Formula  Space group  Theory  Distance between nearest bismuth atoms [Å]  Closest U–Te contact distance [Å]
UBiTe  P4/nmm  r2SCAN+rVV10  3.13  3.24